Computed values

clean Rh(111), surface Rh atom (bonded to 9 Rh, and to N of the adsorbate; 0.1 Å above the adsorbate-free surface's top heavy atom; one of 3 alike) beside reacted NF3 (split into N (on Rh) and 3 × F (on Rh)), θ = 1.01 nm⁻²; r²SCAN ΔSCF on r²SCAN+rVV10 geometries (remark: its lab check passed, but had no case like this; other products may be lower); rhodium 3d5/2 electron binding energy below the Fermi level after calibration against a single experimental peak 307.28 eV; ΔEB(Rh 3d5/2) relative to the substrate line 0.06 eV; Rh 3d5/2 CLS in the initial-state approximation, relative to the substrate peak -0.11 eV; final-state contribution to the Rh 3d5/2 core-level shift relative to the substrate peak 0.17 eV